First-principles data

| Formula | Symmetry | System | Theory | Remark | Result |
|---|---|---|---|---|---|
| reaction CH3NCH* + O* → CH3NC* + OH* on the Cu(111) surface | - | - | optB88-vdW//rev-vdW-DF2 | the same calculation in rev-vdW-DF2 missed its lab check | E_TS − E_IS, with the reactants adsorbed separately as the initial state 0.62 eV |
| bare amorphous Al2O3 | - | C atom (in C2H6Al; bonded to 3 H and Al, and to Al of the surface) of reacted AlMe2Cl (split into C2H6Al (on Al and O) and Cl (on Al)), coverage 0.90 per nm² | r²SCAN on r²SCAN+rVV10 geometries | one small patch, and a learned potential made the glass; other products may be lower | ground-state Bader charge of C -0.92 e; Bader charge of C with the core hole (hole charge included) -1.50 e; Bader electron gain ΔN of the adsorbate in response to core ionization (overestimates the transferred charge) 0.14 |
| O interstitial in an amorphous In-Ga mixed oxide (In:Ga = 3:1 by moles of metal) | - | site whose q = 0 relaxed structure is a peroxide, cation distances 2.11 Å (In) and 2.13 Å (In) for one O, 2.12 Å (In) and 2.14 Å (Ga) for the other | DD-PBE0 | a learned potential made the glass; not checked against measurements, and a related check on crystals missed; a single hole may be bound too weakly; one site in one model; includes a lasting rearrangement of the glass | effective correlation energy U_eff -1.11 eV |
| reaction Ti(CH3)F3* + H* → TiF3* + CH4* on Al-terminated Al3Ti(110) | - | - | harmonic transition-state theory on rev-vdW-DF2 | this method missed its lab check on barriers | base-10 logarithm of the per-site forward rate constant in s⁻¹ at 200 °C and unit coverages 3.9; base-10 logarithm of the per-site forward rate constant in s⁻¹ at 300 °C and unit coverages 5.6; base-10 logarithm of the per-site forward rate constant in s⁻¹ at 400 °C and unit coverages 6.9; log10 of the reverse rate constant in s⁻¹ at 300 °C, per site at unit coverages 4.4 |
| initially bare rutile TiO2(110), after adsorbing 5.2 HCl per nm² | - | 1.15 nm² cell | RPBE//r²SCAN+rVV10 | a rebuilt layer, which a real surface needn't reach; sensitive to the slab's thickness | change in the vacuum level from the unmodified surface, with potentials aligned deep in the slab 0.53 eV |
| boron-doped ZrO2, antipolar orthorhombic phase (Pbca), 6.25% of cation sites doped, 1.56% of oxygen sites vacant as compensation | - | fully relaxed Zr30B2O63 supercell, one special quasi-random structure | r2SCAN | not checked against measurements | calculated energy band gap (counting any defect levels) 4.01 eV |
| the aqueous oxidation of the Ge-H bond of Ge(SiH3)2F-H (a cluster model of SiGe) by H2O2 | - | 3 further explicit waters, etchant at 1 mol/L, multistep oxidation | ωB97M-V/SMD//B3LYP-D4 | this method missed its lab check; the change with temperature is unreliable; probably too high, as this functional overestimates saddles with a long O-O bond; ωB97M-V's barriers for Ge and SiGe are far above those from measured etch rates | largest free energy barrier at 80 °C measured from the reactants or any preceding minimum 150.8 kJ/mol; common logarithm of the transition-state theory (TST) rate per bond per second in 1 molar etchant at 80 °C -9.4 |
| amorphous Ga-Zn oxide (Ga:Zn = 1:1) | - | O atom (bonded to 4 Zn; 2.89 Å from the defect) at an O vacancy (charge +2; the missing O was bonded to 1 Ga and 3 Zn; nearest metals Ga at 2.5 Å, Zn at 2.6 Å, Zn at 2.7 Å, Zn at 2.8 Å and Ga at 3.6 Å) | LAK on r²SCAN geometries | such values missed their lab check; a learned potential made the glass; includes a lasting rearrangement of the glass | nuclear quadrupole coupling constant C_Q of ¹⁷O 2.58 MHz |
| reaction V(NH2)4(g) + e⁻ → V(NH2)3⁺(g) + NH2⁻(g) + e⁻ | - | - | B2GP-PLYP-D3(BJ)//ωB97X-D3(BJ) | not checked against measurements | thermodynamic energy threshold E_thr at 0 K 9.49 eV |
| diamond cubic elemental silicon | - | carbon-indium pair (CSi–InSi), ground-state structure at each charge state q | r2SCAN | one charge would lose its carrier to a band | (-/0) acceptor level above the valence band -0.02 eV; pressure dependence of the (0/-1) level above E_V, d(E_T − E_V)/dP -3 meV/GPa; pressure coefficient of the (0/-1) transition level relative to the conduction band, as depth below the CBM -15 meV/GPa |
| BaLiGe2 | #62 | at the r2SCAN equilibrium geometry, lattice constants ordered b < a < c | HSE06 | - | ρ₀λ product along a (constant mean free path approximation) 24.1 ×10⁻¹⁶ Ω m²; ρλ along the b axis at constant λ 30.3 ×10⁻¹⁶ Ω m²; ρλ along the c axis at constant λ 369 ×10⁻¹⁶ Ω m²; resistivity-mean free path product ρλ in the constant-λ approximation (from the orientationally averaged conductivity) 38.9 ×10⁻¹⁶ Ω m² |
| surface of dried amorphous SiO2, with exposed Si atoms under strain and 1.4 free OH per square nanometre | - | F atom (bonded to Si of the surface; one of 2 alike) of reacted HfF4 (split into F2Hf (on O) and 2 × F (on Si)), adsorbed at a surface density of 0.69 × 10¹⁴ per cm² | r²SCAN+rVV10 | one small patch, and a learned potential made the glass; the surface is metastable, as it has a lower form; other products may be lower | length of the F-Si bond to the substrate 1.57 angstrom; z coordinate relative to the highest non-hydrogen atom of the slab without adsorbate -0.4 angstrom |